Calculated properties

α-PdCl2(110), reaction Pd(PMe3)2* + 2 Cl* → Pd vacancy + PdCl2(PMe3)2(g) at a top Pd atom (originally bonded to 4 Cl), 1.55 nm² cell by rev-vdW-DF2//r2SCAN+rVV10 (remark: not checked against measurements; a state may be metastable) => desorption energy of the etch product 2.72 eV
(100) facet of HfF4, reaction Hf(tfac)3* + F* → Hf vacancy + HfF(tfac)3(g) (tfac = trifluoroacetylacetonate) at a top Hf atom (originally bonded to 6 F), 1.52 nm² slab cell by rev-vdW-DF2//r2SCAN+rVV10 (remark: not checked against measurements; a state may be metastable; crowded by its periodic images) => desorption energy of the etch product 2.82 eV
(110) facet of MgF2, reaction Mg(SCH3)* + F* → Mg vacancy + MgF(SCH3)(g) at a top Mg atom (originally bonded to 5 F), 1.58 nm² slab cell by RPBE//r2SCAN+rVV10 (remark: not checked against measurements) => desorption energy of the etch product 3.47 eV
sixfold-coordinated site on ScF3(100), reaction Sc(PMe3)2* + 3 F* → Sc vacancy + ScF3(PMe3)2(g) at a top Sc atom (originally bonded to 6 F), 1.62 nm² slab cell by HSE06-D3(BJ)//r2SCAN+rVV10 (remark: not checked against measurements; a state may be metastable; includes a rearrangement of the surface; the vacancy's form may be peculiar to r2SCAN+rVV10) => desorption energy of the etch product 3.89 eV
β-PbF2(111) surface, reaction PbH* + F* → Pb vacancy + PbHF(g) at a top Pb atom (originally bonded to 7 F), 1.35 nm² slab cell by RPBE//r2SCAN+rVV10 (remark: not checked against measurements; may include a rearrangement of the surface; the vacancy's form may be peculiar to r2SCAN+rVV10) => desorption energy of the etch product 1.52 eV
alpha-AlF3 (01-12), 6-fold coordinated site, reaction Al(NMe2)* + 2 F* → Al vacancy + AlF2(NMe2)(g) at a top Al atom (originally bonded to 6 F), 1.92 nm² slab cell by RPBE//r2SCAN+rVV10 (remark: not checked against measurements) => desorption energy of the etch product 2.52 eV
(10-14) surface of NiCl2 with one extra NiCl2 unit, reaction Ni(DME)* + 2 Cl* → NiCl2(DME)(g) (DME = 1,2-dimethoxyethane) at the added Ni atom (originally bonded to 4 Cl), 1.44 nm² slab cell by HSE06-D3(BJ)//r2SCAN+rVV10 (remark: not checked against measurements) => desorption energy of the etch product 1.72 eV
(10-10) facet of LaCl3, reaction LaH2* + Cl* → La vacancy + LaH2Cl(g) at a top La atom (originally bonded to 8 Cl), 1.96 nm² slab cell by rev-vdW-DF2//r2SCAN+rVV10 (remark: not checked against measurements) => desorption energy of the etch product 4.92 eV
fluorinated monoclinic ZrO2(-111), with 18.0 F per nm², reaction Zr(tfac)3* + F* → Zr vacancy + ZrF(tfac)3(g) (tfac = trifluoroacetylacetonate) at a top Zr atom (originally bonded to 6 F; already out on the surface, 6.4 Å from its lattice site), in a rebuilt form of the surface, 1.33 nm² cell by RPBE//r2SCAN+rVV10 (remark: not checked against measurements; crowded by its periodic images; includes a rearrangement of the surface; the surface has many rebuilt forms, and lower ones may exist; the surface is metastable, as it has a lower form) => desorption energy of the etch product -0.28 eV
(100) facet of LiF, reaction Li(dmae)* → Li vacancy + Li(dmae)(g) (dmae = 2-dimethylaminoethoxide) at a top Li atom (originally bonded to 5 F), 1.18 nm² slab cell by RPBE//r2SCAN+rVV10 (remark: not checked against measurements) => desorption energy of the etch product 2.21 eV
InF3(01-12), reaction In(NMe3)* + 3 F* → In vacancy + InF3(NMe3)(g) at a top In atom (originally bonded to 6 F), 1.17 nm² cell by ωB97M-V//r2SCAN+rVV10 (remark: not checked against measurements; a state may be metastable) => desorption energy of the etch product 4.32 eV
bare CoO(100), reaction Co(Me2amd)2* + 2 H* (on O) → Co vacancy holding 2 H + Co(Me2amd)2(g) (Me2amd = N,N'-dimethylacetamidinate) at a top Co atom (originally bonded to 5 O), 1.42 nm² cell by r2SCAN+rVV10 (remark: not checked against measurements; a structure isn't fully relaxed; another spin state is close in energy; crowded by its periodic images; includes a rearrangement of the surface) => desorption energy of the etch product 3.67 eV
rutile SnO2(110) fluorinated to a coverage of 9.3 F atoms/nm², reaction Sn(OiPr)2* + 2 F* → Sn vacancy + SnF2(OiPr)2(g) at a top Sn atom (originally bonded to 5 O and 1 F), 1.29 nm² slab cell by rev-vdW-DF2//r2SCAN+rVV10 (remark: not checked against measurements; a state may be metastable; sensitive to the slab's thickness) => desorption energy of the etch product 3.14 eV
(10-14) facet of MnCl2, reaction Mn(CH3CN)* + 2 Cl* → Mn vacancy + MnCl2(CH3CN)(g) at a top Mn atom (originally bonded to 5 Cl), 1.58 nm² slab cell by HSE06-D3(BJ)//r2SCAN+rVV10 (remark: not checked against measurements) => desorption energy of the etch product 2.99 eV
(010) facet of YF3, reaction YI3* → Y vacancy + YI3(g) at a top Y atom (originally bonded to 8 F), 1.66 nm² slab cell by RPBE//r2SCAN+rVV10 (remark: not checked against measurements) => desorption energy of the etch product 2.33 eV
CuO(111) at zero adsorbate coverage, reaction CuCl2(NH3)* + 2 H* (on O) → Cu vacancy holding 2 H + CuCl2(NH3)(g) at a top Cu atom (originally bonded to 3 O), 1.39 nm² slab cell by RPBE//r2SCAN+rVV10 (remark: not checked against measurements; a state may be metastable; another spin state is close in energy; its electronic state is in doubt; r2SCAN+rVV10 distorts this crystal's cell) => desorption energy of the etch product 1.31 eV